Crystal, Functional, Remark, Result
a-Si-Li-Al-O (cation ratio Si:Li:Al = 54:30:16), r²SCAN with HSE06's shift, a learned potential made the glass, calculated Tauc optical gap 6.83 eV; refractive index at 633 nm 1.521
"amorphous gallium-arsenic-selenium (6 at.% Ga, 15 at.% As and 79 at.% Se)", r²SCAN+D3, a learned potential made the glass, formation energy -0.0487 eV atom⁻¹
a-Ta-La-Hf-O (cation ratio Ta:La:Hf = 40:31:29), r²SCAN with HSE06's shift, a learned potential made the glass, calculated Tauc optical gap 4.99 eV; refractive index at 633 nm 2.092
a-In-Sn-Si-O (cation ratio In:Sn:Si = 70:25:5), r²SCAN with HSE06's shift, a learned potential made the glass, refractive index at 633 nm 2.072